Calculated properties

At the RPBE level, the (101) surface plane of Pd4Fe4B (space group I4/mmm) shows a RPBE adsorption energy of O of -0.16 eV.
At the r²SCAN level, the (001) surface plane of GeAs (space group C2/c) shows an ionization energy of 5.4 eV.
According to HSE06, NbMgLi3O5 (space group P-1) has a computed band gap Eg of 5.5 eV.
According to r²SCAN, PaInO3 (space group Pm-3m) has a V/N of 17 Å³ per atom.
At the r²SCAN level, Ir8SrO20 (space group P-42_1m) shows a bulk modulus B of 142 GPa.
According to GGA-PBEsol, InNbO3 (space group P2/c) has a computed minimum direct band gap of 1.67 eV.
According to r²SCAN, PrMo6Se8 (space group R-3) has a V/N of 21 Å³ per atom.
At the r2SCAN, against HSE06's band edges level, interstitial Au in Be3(PO4)2 (space group C2/c) shows an EC − ED of 3.80 eV, an acceptor ionisation energy (EA − EV) of 4.80 eV and a depth of the defect's deepest level from the nearer band edge of 3.80 eV.
At the r²SCAN level, AlFeHf (space group Imma) shows a mean energy for a set of vacant lattice sites of 2.68 eV.
At the HSE06 level, MgLi4O3 (space group Ibca) shows a net magnetic moment μ of 0.0 Bohr magnetons per atom.
At the r²SCAN level, Al8Bi2O15 (space group C2/c) shows a net magnetic moment μ of 0.0 Bohr magnetons per atom.
According to r2SCAN+rVV10, RuP4O11 (space group P2_1/c) has a computed minimum direct band gap of 2.08 eV.
According to r²SCAN, Ta2TiLu2Si4 (space group P4_1) has a mean energy for a set of vacant lattice sites of 2.73 eV.
At the r²SCAN level, WTaSnO7 (space group P2_1/m) shows an E_form of -2.2 eV/atom.
According to r²SCAN, Ag11Sb (space group C2/m) has a V/N of 18 Å³ per atom.
According to r2SCAN+rVV10, CrRb2Se3 (space group C2/m) has a net magnetic moment μ of 0.0 Bohr magnetons per atom.
At the r²SCAN level, the (0001) surface plane of ZrMgO3 (space group R-3) shows a surface formation energy of 1.1 J m-2.
At the r²SCAN level, Sm2Pr3Ge3 (space group I4cm) shows a bulk modulus B of 46 GPa.
According to r²SCAN, Al4SiC4 (space group P63mc) has an E_form of -0.2 eV/atom.
At the r²SCAN level, SnCaBa (space group Pnma) shows a V/N of 38 Å³ per atom.
According to r²SCAN, TcW8Si (space group Pmma) (element: Si) has a surface energy γ of the lowest-energy face in its most stable termination of 2.14 J m-2, an electron work function for the energetically most favorable surface orientation and termination of 4.80 eV and a silicon share of the lowest-energy facet viewed down the surface normal of 39 %.
At the r²SCAN level, the (11-2) surface plane of UTh2Gd2O10 (space group C2/m) shows an E_ads(H) on an anion of -0.88 eV.
According to r²SCAN, Nb5ScC6 (space group C2/m) has a V/N of 11 Å³ per atom.
According to r²SCAN, the (0001) surface plane of Mo3ZrO8 (space group P-3m1) (remark: may be polar) has a surface formation energy of 1.9 J m-2.